- threefold-coordinated Ge atom with one dangling bond and three O neighbours, near the interface between GeO2 and Ge(111), 5.9 Å into the a-GeO2 from interface 2: r2SCAN (remark: one site in one model; the same calculation in HSE06 missed its lab check) 0/-1 CTL with respect to the VBM of Ge 0.22 eV